Calculated properties

Q: What does DFT-r2SCAN give for Ba2Mg3AuSn4 (P-4m2)?
A: The Ba 5p orbital occupancy per atom is 6.0, the centre of gravity of the occupied Ba 5p states with respect to the Fermi energy is -13.82 eV, the Au 5d orbital occupancy per atom is 9.7, the centre of gravity of the occupied Au 5d states with respect to the Fermi energy is -4.32 eV, the Sn 5s orbital occupancy per atom is 1.7 and the centre of gravity of the occupied Sn 5s states with respect to the Fermi energy is -7.18 eV.

Task: estimate the DFT-r2SCAN result for Na2Ga2GeS6 (Fdd2).
Answer: Ga 4s orbital occupancy per atom 1.0, Ga 4s-band center vs. VBM (occupied states) -7.06 eV, Ga 4p orbital occupancy per atom 1.7, Ge 4s orbital occupancy per atom 1.2, Ge 4s-band center vs. VBM (occupied states) -9.64 eV and Ge 4p orbital occupancy per atom 2.1

Task: estimate the DFT-r2SCAN result for BaIn2Sn6 (Immm).
Answer: Sn 5s orbital occupancy per atom 1.6, centre of gravity of the occupied Sn 5s states with respect to the Fermi energy -7.05 eV, Sn 5p orbital occupancy per atom 2.6 and centre of gravity of the occupied Sn 5p states with respect to the Fermi energy -3.00 eV

Q: What does r2SCAN+rVV10 give for BaLaPt2Sb2 (P-3m1)?
A: The Pt 5d orbital occupancy per atom is 9.2, the centre of gravity of the occupied Pt 5d states with respect to the Fermi energy is -2.91 eV, the Sb 5s orbital occupancy per atom is 1.6, the centre of gravity of the occupied Sb 5s states with respect to the Fermi energy is -9.46 eV, the Sb 5p orbital occupancy per atom is 3.9 and the centre of gravity of the occupied Sb 5p states with respect to the Fermi energy is -2.67 eV.

Q: What does DFT-r2SCAN give for Sc2IrAl (P4/mmm)?
A: The Sc 3d orbital occupancy per atom is 1.9, the centre of gravity of the occupied Sc 3d states with respect to the Fermi energy is -2.52 eV, the Ir 5d orbital occupancy per atom is 8.1, the centre of gravity of the occupied Ir 5d states with respect to the Fermi energy is -3.14 eV, the Al 3p orbital occupancy per atom is 2.5 and the centre of gravity of the occupied Al 3p states with respect to the Fermi energy is -2.64 eV.

Task: estimate the DFT-r2SCAN result for CeHf3O8 (P-1).
Answer: O 2p orbital occupancy per atom 4.9 and O 2p-band center vs. VBM (occupied states) -2.13 eV

Q: What does r2SCAN+rVV10 give for CaBi2 (I41/amd)?
A: The Bi 6s orbital occupancy per atom is 1.9, the centre of gravity of the occupied Bi 6s states with respect to the Fermi energy is -10.93 eV, the Bi 6p orbital occupancy per atom is 3.7 and the centre of gravity of the occupied Bi 6p states with respect to the Fermi energy is -2.56 eV.

Task: estimate the DFT-r2SCAN result for Sr3Ag4Ge4 (Immm).
Answer: Ag 4d orbital occupancy per atom 9.8, centre of gravity of the occupied Ag 4d states with respect to the Fermi energy -5.08 eV, Ge 4s orbital occupancy per atom 1.6, centre of gravity of the occupied Ge 4s states with respect to the Fermi energy -8.40 eV, Ge 4p orbital occupancy per atom 3.6 and centre of gravity of the occupied Ge 4p states with respect to the Fermi energy -2.22 eV

Task: estimate the r2SCAN+rVV10 result for RaCa2As2 (P-3m1).
Answer: As 4s orbital occupancy per atom 1.8, As 4s-band center vs. VBM (occupied states) -8.60 eV, As 4p orbital occupancy per atom 5.0 and As 4p-band center vs. VBM (occupied states) -0.57 eV

Q: What does DFT-r2SCAN give for Ti3Au4In (P4/mmm)?
A: The In 5p orbital occupancy per atom is 2.7 and the centre of gravity of the occupied In 5p states with respect to the Fermi energy is -3.62 eV.

Q: What does DFT-r2SCAN give for Ca2Au4InAl3 (P-4m2)?
A: The Au 5d orbital occupancy per atom is 9.6, the centre of gravity of the occupied Au 5d states with respect to the Fermi energy is -5.34 eV, the In 5s orbital occupancy per atom is 1.3, the centre of gravity of the occupied In 5s states with respect to the Fermi energy is -5.95 eV, the In 5p orbital occupancy per atom is 2.5 and the centre of gravity of the occupied In 5p states with respect to the Fermi energy is -3.23 eV.

Q: What does DFT-r2SCAN give for inverse perovskite lithium strontium hydride (Pm-3m)?
A: The H 1s orbital occupancy per atom is 1.6 and the H 1s-band center vs. VBM (occupied states) is -2.53 eV.

Task: estimate the DFT-r2SCAN result for La6IrPd2 (P21/c).
Answer: Pd 4d orbital occupancy per atom 9.2 and centre of gravity of the occupied Pd 4d states with respect to the Fermi energy -3.45 eV

Task: estimate the DFT-r2SCAN result for NiP (Cmc21).
Answer: Ni 3d orbital occupancy per atom 8.8, centre of gravity of the occupied Ni 3d states with respect to the Fermi energy -2.96 eV, P 3p orbital occupancy per atom 3.6 and centre of gravity of the occupied P 3p states with respect to the Fermi energy -5.16 eV

Task: estimate the DFT-r2SCAN result for CaVMnP2 (I-4m2).
Answer: V 3d orbital occupancy per atom 4.0, centre of gravity of the occupied V 3d states with respect to the Fermi energy -2.02 eV, Mn 3d orbital occupancy per atom 5.7, centre of gravity of the occupied Mn 3d states with respect to the Fermi energy -2.82 eV, P 3p orbital occupancy per atom 4.2 and centre of gravity of the occupied P 3p states with respect to the Fermi energy -3.71 eV

Task: estimate the DFT-r2SCAN result for Ni2Pd6Zn (Fmmm).
Answer: Ni 3d orbital occupancy per atom 8.7, centre of gravity of the occupied Ni 3d states with respect to the Fermi energy -1.99 eV, Pd 4d orbital occupancy per atom 9.4, centre of gravity of the occupied Pd 4d states with respect to the Fermi energy -2.77 eV, Zn 3d orbital occupancy per atom 10 and centre of gravity of the occupied Zn 3d states with respect to the Fermi energy -7.08 eV